free pair of neutral fluorine and cesium atoms, lowest electronic state found, relative to the separate atoms; scalar-relativistic r2SCAN (remark: not checked against measurements); pair potential V(r) at r = 0.5 Å: 958.0 eV; pair potential V(r) at r = 0.6 Å: 552.6 eV; pair potential V(r) at r = 0.7 Å: 341.0 eV; pair potential V(r) at r = 0.8 Å: 212.1 eV; pair potential V(r) at r = 0.9 Å: 128.7 eV; pair potential V(r) at r = 1 Å: 77.02 eV
free pair of neutral magnesium and molybdenum atoms, lowest electronic state found, relative to the separate atoms; scalar-relativistic r2SCAN (remark: not checked against measurements); pair potential V(r) at r = 1.1 Å: 65.70 eV; pair potential V(r) at r = 1.2 Å: 43.67 eV; pair potential V(r) at r = 1.3 Å: 29.19 eV; pair potential V(r) at r = 1.4 Å: 19.94 eV; pair potential V(r) at r = 1.5 Å: 14.07 eV; pair potential V(r) at r = 1.6 Å: 10.09 eV
free pair of neutral copper and osmium atoms, lowest electronic state found, relative to the separate atoms; scalar-relativistic Hartree-Fock (remark: not checked against measurements); pair potential V(r) at r = 0.35 Å: 7748.9 eV; pair potential V(r) at r = 0.4 Å: 5232.2 eV; pair potential V(r) at r = 0.45 Å: 3663.0 eV; pair potential V(r) at r = 0.5 Å: 2631.8 eV; pair potential V(r) at r = 0.6 Å: 1397.8 eV; pair potential V(r) at r = 0.7 Å: 754.3 eV
an isolated pair of neutral Sc and Nb atoms, lowest electronic state found, relative to the separate atoms; scalar-relativistic MP2 (remark: not checked against measurements; less sure, as one determinant describes the pair poorly); pair potential V(r) at r = 2 Å: -2.431 eV
an isolated pair of neutral Sc and Cr atoms, lowest electronic state found, relative to the separate atoms; scalar-relativistic PBE0 (remark: not checked against measurements); pair potential V(r) at r = 0.2 Å: 9542.6 eV; pair potential V(r) at r = 0.25 Å: 5952.9 eV; pair potential V(r) at r = 0.3 Å: 3859.1 eV; pair potential V(r) at r = 0.35 Å: 2583.1 eV; pair potential V(r) at r = 0.4 Å: 1795.7 eV; pair potential V(r) at r = 0.45 Å: 1296.5 eV
free pair of neutral oxygen and mercury atoms, lowest electronic state found, relative to the separate atoms; scalar-relativistic CCSD(T) (remark: not checked against measurements); pair potential V(r) at r = 0.2 Å: 10007.2 eV; pair potential V(r) at r = 0.25 Å: 6209.6 eV; pair potential V(r) at r = 0.3 Å: 4015.4 eV; pair potential V(r) at r = 0.35 Å: 2694.6 eV; pair potential V(r) at r = 0.4 Å: 1881.3 eV; pair potential V(r) at r = 0.45 Å: 1353.5 eV
free pair of neutral carbon and barium atoms, lowest electronic state found, relative to the separate atoms; scalar-relativistic r2SCAN (remark: not checked against measurements); pair potential V(r) at r = 0.15 Å: 10861.6 eV; pair potential V(r) at r = 0.2 Å: 6250.5 eV; pair potential V(r) at r = 0.25 Å: 3861.5 eV; pair potential V(r) at r = 0.3 Å: 2544.2 eV; pair potential V(r) at r = 0.35 Å: 1771.2 eV; pair potential V(r) at r = 0.4 Å: 1279.1 eV
an isolated pair of neutral Sr and Ag atoms, lowest electronic state found, relative to the separate atoms; scalar-relativistic r2SCAN (remark: not checked against measurements); pair potential V(r) at r = 0.3 Å: 10626.2 eV; pair potential V(r) at r = 0.35 Å: 7240.4 eV; pair potential V(r) at r = 0.4 Å: 5118.0 eV; pair potential V(r) at r = 0.45 Å: 3599.1 eV; pair potential V(r) at r = 0.5 Å: 2605.5 eV; pair potential V(r) at r = 0.6 Å: 1480.3 eV
free pair of neutral strontium and rhodium atoms, lowest electronic state found, relative to the separate atoms; scalar-relativistic PBE0 (remark: not checked against measurements); pair potential V(r) at r = 0.7 Å: 840.0 eV; pair potential V(r) at r = 0.8 Å: 512.3 eV; pair potential V(r) at r = 0.9 Å: 308.9 eV; pair potential V(r) at r = 1 Å: 186.4 eV; pair potential V(r) at r = 1.1 Å: 113.5 eV; pair potential V(r) at r = 1.2 Å: 69.43 eV
free pair of neutral rubidium and cesium atoms, lowest electronic state found, relative to the separate atoms; scalar-relativistic MP2 (remark: not checked against measurements); pair potential V(r) at r = 0.9 Å: 403.2 eV; pair potential V(r) at r = 1 Å: 274.3 eV; pair potential V(r) at r = 1.1 Å: 193.0 eV; pair potential V(r) at r = 1.2 Å: 138.2 eV; pair potential V(r) at r = 1.3 Å: 99.69 eV; pair potential V(r) at r = 1.4 Å: 72.96 eV
an isolated pair of neutral Ba and Ta atoms, lowest electronic state found, relative to the separate atoms; scalar-relativistic r2SCAN (remark: not checked against measurements; lacks spin-orbit coupling, which matters here); pair potential V(r) at r = 1.2 Å: 132.8 eV; pair potential V(r) at r = 1.3 Å: 88.26 eV; pair potential V(r) at r = 1.4 Å: 58.09 eV; pair potential V(r) at r = 1.5 Å: 38.28 eV; pair potential V(r) at r = 1.6 Å: 24.94 eV; pair potential V(r) at r = 1.8 Å: 9.815 eV
an isolated pair of neutral Mn and Sb atoms, lowest electronic state found, relative to the separate atoms; scalar-relativistic MP2 (remark: not checked against measurements); pair potential V(r) at r = 1.4 Å: 31.23 eV; pair potential V(r) at r = 1.5 Å: 20.84 eV; pair potential V(r) at r = 1.6 Å: 14.04 eV; pair potential V(r) at r = 1.8 Å: 5.984 eV; pair potential V(r) at r = 2 Å: 2.298 eV; pair potential V(r) at r = 2.2 Å: 0.568 eV
free pair of neutral scandium and copper atoms, lowest electronic state found, relative to the separate atoms; scalar-relativistic LDA (remark: not checked against measurements); pair potential V(r) at r = 0.2 Å: 11207.5 eV; pair potential V(r) at r = 0.25 Å: 6824.3 eV; pair potential V(r) at r = 0.3 Å: 4379.2 eV; pair potential V(r) at r = 0.35 Å: 2962.1 eV; pair potential V(r) at r = 0.4 Å: 2098.6 eV; pair potential V(r) at r = 0.45 Å: 1531.0 eV
free pair of neutral beryllium and zirconium atoms, lowest electronic state found, relative to the separate atoms; scalar-relativistic LDA (remark: not checked against measurements); pair potential V(r) at r = 0.35 Å: 990.3 eV; pair potential V(r) at r = 0.4 Å: 704.7 eV; pair potential V(r) at r = 0.45 Å: 510.8 eV; pair potential V(r) at r = 0.5 Å: 378.0 eV; pair potential V(r) at r = 0.6 Å: 219.5 eV; pair potential V(r) at r = 0.7 Å: 134.7 eV
free pair of neutral manganese and tungsten atoms, lowest electronic state found, relative to the separate atoms; scalar-relativistic PBE0 (remark: not checked against measurements); pair potential V(r) at r = 0.7 Å: 673.7 eV; pair potential V(r) at r = 0.8 Å: 373.1 eV; pair potential V(r) at r = 0.9 Å: 211.8 eV
free pair of neutral silicon and arsenic atoms, lowest electronic state found, relative to the separate atoms; scalar-relativistic Hartree-Fock (remark: not checked against measurements); pair potential V(r) at r = 0.2 Å: 8787.0 eV; pair potential V(r) at r = 0.25 Å: 5499.2 eV; pair potential V(r) at r = 0.3 Å: 3580.5 eV; pair potential V(r) at r = 0.35 Å: 2418.2 eV; pair potential V(r) at r = 0.4 Å: 1701.1 eV; pair potential V(r) at r = 0.45 Å: 1242.0 eV
an isolated pair of neutral Te and La atoms, lowest electronic state found, relative to the separate atoms; scalar-relativistic CCSD(T) (remark: not checked against measurements); pair potential V(r) at r = 0.4 Å: 7252.7 eV; pair potential V(r) at r = 0.45 Å: 5188.9 eV; pair potential V(r) at r = 0.5 Å: 3789.4 eV; pair potential V(r) at r = 0.6 Å: 2079.2 eV; pair potential V(r) at r = 0.7 Å: 1256.0 eV; pair potential V(r) at r = 0.8 Å: 794.9 eV
free pair of neutral calcium and krypton atoms, lowest electronic state found, relative to the separate atoms; scalar-relativistic CCSD(T) (remark: not checked against measurements); pair potential V(r) at r = 0.9 Å: 208.9 eV; pair potential V(r) at r = 1 Å: 141.1 eV; pair potential V(r) at r = 1.2 Å: 69.83 eV; pair potential V(r) at r = 1.3 Å: 49.84 eV; pair potential V(r) at r = 1.4 Å: 35.81 eV; pair potential V(r) at r = 1.5 Å: 25.88 eV
an isolated pair of neutral N and Xe atoms, lowest electronic state found, relative to the separate atoms; scalar-relativistic Hartree-Fock (remark: not checked against measurements); pair potential V(r) at r = 0.2 Å: 7036.5 eV; pair potential V(r) at r = 0.25 Å: 4349.8 eV; pair potential V(r) at r = 0.3 Å: 2871.5 eV; pair potential V(r) at r = 0.35 Å: 2006.7 eV; pair potential V(r) at r = 0.4 Å: 1455.5 eV; pair potential V(r) at r = 0.45 Å: 1072.7 eV
an isolated pair of neutral Rb and Bi atoms, lowest electronic state found, relative to the separate atoms; scalar-relativistic PBE0 (remark: not checked against measurements); pair potential V(r) at r = 0.8 Å: 720.5 eV; pair potential V(r) at r = 0.9 Å: 449.3 eV; pair potential V(r) at r = 1 Å: 288.7 eV
free pair of neutral palladium and gold atoms, lowest electronic state found, relative to the separate atoms; scalar-relativistic ωB97M-V (remark: not checked against measurements); pair potential V(r) at r = 0.4 Å: 8109.9 eV; pair potential V(r) at r = 0.45 Å: 5635.8 eV; pair potential V(r) at r = 0.5 Å: 4032.6 eV; pair potential V(r) at r = 0.6 Å: 2216.3 eV; pair potential V(r) at r = 0.7 Å: 1275.0 eV; pair potential V(r) at r = 0.8 Å: 746.1 eV
free pair of neutral sulfur and ruthenium atoms, lowest electronic state found, relative to the separate atoms; scalar-relativistic r2SCAN (remark: not checked against measurements); pair potential V(r) at r = 1.2 Å: 36.65 eV; pair potential V(r) at r = 1.3 Å: 21.18 eV; pair potential V(r) at r = 1.4 Å: 11.37 eV; pair potential V(r) at r = 1.5 Å: 5.209 eV; pair potential V(r) at r = 1.6 Å: 1.297 eV; pair potential V(r) at r = 1.8 Å: -3.038 eV
free pair of neutral manganese and tin atoms, lowest electronic state found, relative to the separate atoms; scalar-relativistic ωB97M-V (remark: not checked against measurements); pair potential V(r) at r = 0.7 Å: 611.7 eV; pair potential V(r) at r = 0.8 Å: 375.6 eV; pair potential V(r) at r = 0.9 Å: 243.2 eV; pair potential V(r) at r = 1 Å: 160.4 eV; pair potential V(r) at r = 1.1 Å: 106.1 eV; pair potential V(r) at r = 1.2 Å: 70.24 eV
free pair of neutral rubidium and xenon atoms, lowest electronic state found, relative to the separate atoms; scalar-relativistic PBE0 (remark: not checked against measurements); pair potential V(r) at r = 2.2 Å: 6.624 eV; pair potential V(r) at r = 2.4 Å: 3.635 eV; pair potential V(r) at r = 2.6 Å: 1.979 eV; pair potential V(r) at r = 2.8 Å: 1.075 eV; pair potential V(r) at r = 3 Å: 0.587 eV; pair potential V(r) at r = 3.25 Å: 0.282 eV
free pair of neutral nickel and tin atoms, lowest electronic state found, relative to the separate atoms; scalar-relativistic Hartree-Fock (remark: not checked against measurements); pair potential V(r) at r = 2.2 Å: 0.822 eV
an isolated pair of neutral Si and Zr atoms, lowest electronic state found, relative to the separate atoms; scalar-relativistic ωB97M-V (remark: not checked against measurements); pair potential V(r) at r = 0.5 Å: 1111.1 eV; pair potential V(r) at r = 0.6 Å: 622.9 eV; pair potential V(r) at r = 0.7 Å: 380.9 eV; pair potential V(r) at r = 0.8 Å: 248.9 eV; pair potential V(r) at r = 0.9 Å: 167.2 eV; pair potential V(r) at r = 1 Å: 109.9 eV
an isolated pair of neutral Al and Ca atoms, lowest electronic state found, relative to the separate atoms; scalar-relativistic LDA (remark: not checked against measurements); pair potential V(r) at r = 0.15 Å: 9304.5 eV; pair potential V(r) at r = 0.2 Å: 5343.1 eV; pair potential V(r) at r = 0.25 Å: 3355.8 eV; pair potential V(r) at r = 0.3 Å: 2278.9 eV; pair potential V(r) at r = 0.35 Å: 1642.9 eV; pair potential V(r) at r = 0.4 Å: 1175.6 eV
free pair of neutral boron and vanadium atoms, lowest electronic state found, relative to the separate atoms; scalar-relativistic r2SCAN (remark: not checked against measurements; r2SCAN's free V atom has a configuration that isn't the lowest in CCSD(T)); pair potential V(r) at r = 1.2 Å: 4.903 eV; pair potential V(r) at r = 1.3 Å: 2.083 eV; pair potential V(r) at r = 1.4 Å: 0.316 eV; pair potential V(r) at r = 1.5 Å: -0.738 eV; pair potential V(r) at r = 1.6 Å: -1.293 eV
free pair of neutral oxygen and gold atoms, lowest electronic state found, relative to the separate atoms; scalar-relativistic MP2 (remark: not checked against measurements); pair potential V(r) at r = 1.1 Å: 34.98 eV; pair potential V(r) at r = 1.2 Å: 19.18 eV; pair potential V(r) at r = 1.3 Å: 9.559 eV; pair potential V(r) at r = 1.4 Å: 3.939 eV; pair potential V(r) at r = 1.5 Å: 0.894 eV; pair potential V(r) at r = 1.6 Å: -0.681 eV
free pair of neutral neon and copper atoms, lowest electronic state found, relative to the separate atoms; scalar-relativistic Hartree-Fock (remark: not checked against measurements); pair potential V(r) at r = 1.6 Å: 3.043 eV; pair potential V(r) at r = 1.8 Å: 1.608 eV; pair potential V(r) at r = 2 Å: 0.987 eV; pair potential V(r) at r = 2.2 Å: 0.684 eV; pair potential V(r) at r = 2.4 Å: 0.463 eV; pair potential V(r) at r = 2.6 Å: 0.288 eV
free pair of neutral helium and argon atoms, lowest electronic state found, relative to the separate atoms; scalar-relativistic ωB97M-V (remark: the same calculation in r2SCAN missed its lab check on noble gases' repulsion below 80 eV); pair potential V(r) at r = 1.2 Å: 10.76 eV; pair potential V(r) at r = 1.3 Å: 7.771 eV; pair potential V(r) at r = 1.4 Å: 5.550 eV; pair potential V(r) at r = 1.5 Å: 3.924 eV; pair potential V(r) at r = 1.6 Å: 2.750 eV; pair potential V(r) at r = 1.8 Å: 1.318 eV
an isolated pair of neutral K and Rh atoms, lowest electronic state found, relative to the separate atoms; scalar-relativistic r2SCAN (remark: not checked against measurements); pair potential V(r) at r = 0.6 Å: 874.0 eV; pair potential V(r) at r = 0.7 Å: 521.3 eV; pair potential V(r) at r = 0.8 Å: 304.7 eV; pair potential V(r) at r = 0.9 Å: 181.1 eV; pair potential V(r) at r = 1 Å: 110.8 eV; pair potential V(r) at r = 1.1 Å: 69.27 eV